Simulation summary

Formula; Space group; Case; experimental value; Method; Remark; Result
monoclinic Mg4Zn4S7Se; Pm, monoclinic; neutral sulfur monovacancy (site 7 of 7), 32-atom cell, chemical potentials of the pure elements; -; HSE06; -; formation energy 4.33 eV
monoclinic Mg4NiO5; C2/m, monoclinic; (100) slab, d_slab = 4.3 Å; -; PBEsol; doubtful; net magnetic moment 0.10 μB per atom
Cu2ZnSnS4; I-42m; P substituting for Sn, 1 in 4; -; r2SCAN; -; computed gap between filled and empty levels 0.000 eV
monoclinic PbCd2ZnSe4; Cm, monoclinic; -; -; N12; doubtful: the gap is so narrow that the bands may be inverted; mean electron effective mass 0.18 electron masses
orthorhombic Sr2GdO4; Pbam, orthorhombic; -; -; HSE06; doubtful; computed band gap 0.44 eV
hexagonal Sc3ZnO; P6_3/m, hexagonal; neutral interstitial carbon atom, 30-atom cell, chemical potentials of the pure elements; -; r2SCAN; -; formation energy -0.42 eV
tetragonal NdIr2Ge2; P4/nmm, tetragonal; -; -; HSE06; -; computed band gap 0.00 eV
monoclinic Zr2Sn2S7Se; Pm, monoclinic; -; -; rVV10; -; lowest optical phonon at the zone centre (negative if imaginary) 35.05 cm⁻¹
orthorhombic KScRu2O6; Imm2, orthorhombic; -; -; r2SCAN; -; "lattice constant a 5.576 Å; lattice constant b 7.579 Å; lattice constant c 5.373 Å"
Zr2TaSe6; R-3; -; -; MS-B86bl; -; density of states within about 0.4 eV of the Fermi level 0.387 states/eV per atom
cubic MnNi3S4; P-43m, cubic; silver replacing manganese, 1 out of 4; -; PBEsol; -; substitution energy 4.63 eV
tetragonal HfTaSi; P4/nmm, tetragonal; (100) slab, d_slab = 5.7 Å; -; r2SCAN; -; "mean distance to the nearest neighbour 2.686 Å; distance between the film's outermost nuclei 3.978 Å; shortest distance between two atoms 2.655 Å"
tetragonal SnSi2Ge3; P-4m2, tetragonal; antimony replacing germanium (site 2 of 4), 1 out of 12; -; HSE06; -; substitution energy 0.99 eV
Hf4GeSi; P4/mcc; -; -; HSE06; -; density of states within about 0.4 eV of the Fermi level 0.302 states/eV per atom
rhombohedral Li7TaO6; R3, rhombohedral; copper replacing lithium (site 1 of 3), 1 out of 28; -; SOGGA11-X; -; "computed widest gap near the Fermi level 6.525 eV; computed gap between filled and empty levels 6.525 eV"
Nb2Co3Sn; -; (10-10) thin film, film thickness ~9 Å, plane indexed on the ordered lattice, Rh replacing the outermost Co atoms; -; PBEsol; -; "mean distance to the nearest neighbour 2.392 Å; height between the outermost atoms 7.676 Å; distance from a replaced site to the nearest atom of the rest of the film 2.543 Å"
RuZn4; I4/m; (110) surface, 4.4 Å film; -; PBEsol; -; surface energy 1.29 J/m²
CuCdHgAlSe4; I-4; -; -; PBEsol; -; "elastic constant C44 28.95 GPa; highest zone-centre vibration of the computed cell 352.7 cm⁻¹; energy of mixing from CuHg2AlSe4 and CuCd2AlSe4 in the I-4 structure 0.388 meV/atom; Poisson's ratio (Hill average) 0.349; longitudinal speed of sound in a polycrystal 3.824 km/s; transverse speed of sound in a polycrystal 1.841 km/s"
Ti2NbSi6; C222; -; -; MACE-MPA-0 (machine-learned potential); -; volume 14.3 Å³ per atom
CrGe; -; (10-10) film, about 12 Å thick, with Pb for the outermost Ge; -; LDA; -; net magnetic moment 0.00 μB per atom
orthorhombic Fe3B4; Immm, orthorhombic; gallium replacing boron (9-fold site), 1 out of 20; -; PBEsol+DMFT; -; "largest lasting moment of a d shell in the paramagnet 1.111 μB; largest instantaneous moment of a d shell 1.958 μB"
orthorhombic NiHfAs2; Pnma, orthorhombic; (001) slab, d_slab = 13.0 Å; -; PBEsol; -; computed band gap 0.00 eV
chalcopyrite zinc tin antimonide; -; beryllium replacing zinc, 1 out of 8; undoped ZnSnSb2 (chalcopyrite, I-42d): band gap 0.4 eV; HSE03; -; "computed widest gap near the Fermi level 0.489 eV; computed gap between filled and empty levels 0.489 eV"
monoclinic MgCo3O6; C2/m, monoclinic; -; -; PBEsol; -; "density of states within about 0.4 eV of the Fermi level 0.734 states/eV per atom; spin polarisation near the Fermi level -37.18 %; largest spin moment on one atom 0.270 μB"